| crystal | space group | system | theory | atomic volume [Å³ per atom] |
|---|---|---|---|---|
| NiBaTe2O8 | R-3 | - | DFT (PBEsol) | 14 |
| Ba3GeO | Pm-3m | - | r2SCAN meta-GGA | 31 |
| NiErAs | F-43m | - | DFT (PBEsol) | 18 |
| AlIn6P3As4 | R3m | external pressure of 3 GPa | DFT (PBEsol) | 20 |